Q: What does r2SCAN+rVV10 give for Pca2₁ Hf0.5Zr0.5O2 with Y on 6.25% and Ta on 6.25% of the cation sites (0 GPa, Hf14Zr14Y2Ta2O64 quasirandom supercell, single configuration, single domain, 1-axis on the long axis, 3-axis on the polarization vector as defined from cubic fluorite) (remark: not checked against measurements)?
A: The piezoelectric coefficient e33 is -1.55 C/m2, the piezoelectric coefficient e31 is -1.68 C/m2, the piezoelectric coefficient e32 is -1.63 C/m2, the piezoelectric coefficient e15 is -0.24 C/m2 and the piezoelectric coefficient e24 is 0.70 C/m2.

Q: What does r2SCAN meta-GGA give for wurtzite Zn0.67Mg0.33O:Hf with 2.08% cation-site substitution and 2.08% of cation sites vacant for charge compensation (zero pressure, one Zn30Mg16HfO48 SQS, single-domain state) (remark: not checked against measurements)?
A: The piezoelectric coefficient e33 is 1.74 C/m2, the piezoelectric coefficient e31 is -0.56 C/m2, the piezoelectric coefficient e15 is -0.40 C/m2 and the thin-film piezoelectric stress constant e31,f (clamped) is -1.76 C/m2.